Calculated properties

CsBF4 (Pnma), interstitial F by r²SCAN with HSE06 band edges => N_unpaired (q = +1) 0.00, N_unpaired (q = 0) 1, N_unpaired (q = -1) 0.00
moskvinite-(Y) (KNa2O15Si6Y), magnesium on the sodium site by r²SCAN with HSE06 band edges (remark: further charges may be stable) => N_unpaired (q = +1) 0.00, N_unpaired (q = 0) 1
HgCdS2 (Pmn21), Fe on Cd's site by r²SCAN+rVV10 with HSE06 band edges => N_unpaired (q = +1) 5, N_unpaired (q = 0) 4
α-V2O5 (Pmmn), Nb on V's site by r²SCAN+rVV10 with HSE06 band edges (remark: further charges may be stable) => N_unpaired (q = +3) 1, N_unpaired (q = 0) 0.00
3C-CSi, lanthanum on the silicon site by r²SCAN with HSE06 band edges => N_unpaired (q = +2) 1, N_unpaired (q = +1) 0.00, N_unpaired (q = 0) 1, N_unpaired (q = -1) 0.00
La2GaN3 (C2/c), Ga on La's site, site 8f at 0.24 0.21 0.85 by r²SCAN with HSE06 band edges (remark: further charges may be stable) => N_unpaired (q = +1) 1, N_unpaired (q = 0) 0.00, N_unpaired (q = -1) 1, N_unpaired (q = -2) 0.00
CCl2N2Sr2 (C2/m), nitrogen self-interstitial by r²SCAN with HSE06 band edges => N_unpaired (q = +1) 0.00, N_unpaired (q = 0) 1, N_unpaired (q = -1) 0.00, N_unpaired (q = -2) 1
CdMg2S4Zn (I-42m), lithium on the zinc site by r²SCAN with HSE06 band edges => N_unpaired (q = +1) 0.00, N_unpaired (q = 0) 1, N_unpaired (q = -1) 0.00